- tetragonal Ac2La4O6Te3 [I4/mmm]: PBEsol, from the elastic constants longitudinal elastic wave velocity of the polycrystalline aggregate 4.01 km/s, v_t (polycrystal) 2.20 km/s, Debye temperature θ_D calculated from elastic constants 254 K
- trigonal Cu2BiYS4 [P3m1]: r²SCAN, from the elastic constants longitudinal elastic wave velocity of the polycrystalline aggregate 4.68 km/s, v_t (polycrystal) 2.44 km/s, Debye temperature θ_D calculated from elastic constants 291 K
- MgGa2Br8 [C2/m]: r²SCAN+rVV10, from the elastic constants longitudinal elastic wave velocity of the polycrystalline aggregate 2.17 km/s, v_t (polycrystal) 1.20 km/s, Debye temperature θ_D calculated from elastic constants 120 K
- orthorhombic PtGeS [Pca21]: r²SCAN, from the elastic constants longitudinal elastic wave velocity of the polycrystalline aggregate 5.20 km/s, v_t (polycrystal) 2.98 km/s, Debye temperature θ_D calculated from elastic constants 381 K
- NiAs-type cobalt monoantimonide [P63/mmc]: r²SCAN+rVV10, from the elastic constants longitudinal elastic wave velocity of the polycrystalline aggregate 5.29 km/s, v_t (polycrystal) 2.94 km/s, Debye temperature θ_D calculated from elastic constants 381 K
- cubic SnPdMg [F-43m]: r²SCAN, from the elastic constants longitudinal elastic wave velocity of the polycrystalline aggregate 4.37 km/s, v_t (polycrystal) 2.12 km/s, Debye temperature θ_D calculated from elastic constants 258 K
- CaCd2Sb2 [P-3m1]: r²SCAN+rVV10, from the elastic constants longitudinal elastic wave velocity of the polycrystalline aggregate 3.61 km/s, v_t (polycrystal) 1.98 km/s, Debye temperature θ_D calculated from elastic constants 214 K
- Zn2GaSbN4 [Pc]: r²SCAN, from the elastic constants longitudinal elastic wave velocity of the polycrystalline aggregate 6.57 km/s, v_t (polycrystal) 3.61 km/s, Debye temperature θ_D calculated from elastic constants 515 K
- monoclinic Sn3Hg2S8 [C2/m]: r²SCAN+rVV10, from the elastic constants longitudinal elastic wave velocity of the polycrystalline aggregate 3.76 km/s, v_t (polycrystal) 1.97 km/s, Debye temperature θ_D calculated from elastic constants 214 K
- K4MgZnO4 [I222]: r²SCAN, from the elastic constants longitudinal elastic wave velocity of the polycrystalline aggregate 4.87 km/s, v_t (polycrystal) 2.30 km/s, Debye temperature θ_D calculated from elastic constants 294 K